Computed values

[PBEsol on HSE06 geometries] monoclinic HfO2, Rh_Hf center, charge 0, spin 1/2, about C1 symmetry, nucleus: Hf with 7 O at 2.04 to 2.22 Å, 3.17 Å from the atom with the most spin (remark: hardly checked against measurements for such a metal; the isotropic part lacks core polarization): A_iso(¹⁷⁷Hf) = 12.7 MHz, ¹⁷⁷Hf anisotropic hyperfine parameter b (A∥ = a + 2b) = 1.06 MHz